Calculated properties

[HSE06@PBE] lithium fluoride, +1% uniaxial strain along [001]: calculated band gap = 11.35 eV [measured: unstrained LiF (rock salt, Fm-3m): band gap 13.7 eV (mostly low-temperature values)]